Simulation summary

Compound & Symmetry & Case & Theory & Remark & Result \\
\hline
NbNaTe2(10-14) & R3m, No. 160 & - & r2SCAN+rVV10 & may be polar & surface formation energy 0.65 J/m² \\
ordered In0.25Ga0.75Te & P3, No. 143 & - & r2SCAN+rVV10 & - & D_calc 5.24 g cm⁻³; decomposition energy ΔE_d (compound minus competing phases) 25 meV atom⁻¹; cohesion energy 3.12 eV/atom \\
NiCdSi2O6(1 1 -1) & C2/c, No. 15 & - & r2SCAN+U & perhaps lowered by a distortion & surface formation energy 1.10 J/m² \\
Pd2RuTi2(1 0 7) & I4/mmm, No. 139 & - & r2SCAN & - & work function Φ 4.33 eV \\
SnBe2Ge2As2Te & P-4m2, No. 115 & - & r2SCAN & - & total magnetic moment per atom 0.00 μB per atom \\
Be3MgPo2Te2 & P-4m2, No. 115 & - & r2SCAN+rVV10 & - & shear modulus 27 GPa; Young's modulus 69 GPa \\
MgZnZrSiN4 & Pc & - & HSE06 & - & theoretical bandgap 4.11 eV \\
cobalt metasilicate & R-3, No. 148 & ion: Cu, by: interstitial, directions: 1 & a search for hops corrected in HSE06 (with a learned potential, which alone relaxed some or all structures) & - & copper interstitial migration energy along the most favorable pathway (HSE06) 0.96 eV \\